| Formula | Case | Method | Remark | Most stable defect charge state with the Fermi energy at the amorphous InGaZnO₄ valence-band edge [e] | Equilibrium defect charge in the n-type limit, E_F = E_C of amorphous InGaZnO₄ [e] |
|---|---|---|---|---|---|
| missing O atom with N added, near the boundary of amorphous SiO₂ on amorphous InGaZnO₄ (model 2) | 0.5 Å into the amorphous InGaZnO4 from interface 1 | hybrid DFT (HSE06) | one site in one model; shallow levels aren't counted; includes a wider rearrangement of the stack; a charge that is stable in HSE06 wasn't tried in r2SCAN | 3 | -1 |
| oxygen interstitial close to the amorphous Al₂O₃/amorphous InGaZnO₄ interface | 2.3 Å into the amorphous InGaZnO4 from interface 1, bonded to 2 O at charge +2, bonded to 2 Ga + 1 Zn at charge -2 | TASK | one site in one model; shallow levels aren't counted; includes a wider rearrangement of the stack; the defect moves or rebonds away from this site | 0.00 | -2 |
| an O vacancy near the interface of amorphous HfO2 on amorphous InGaZnO4 | 6.3 Å into the amorphous InGaZnO4 from interface 1, at a site bonded to 2 Ga + 1 In | hybrid DFT (HSE06) | one site in one model; shallow levels aren't counted; a nearby site is lower; a lower state of another sort isn't counted; includes a wider rearrangement of the stack; a lower structure may be missing | 2 | 0.00 |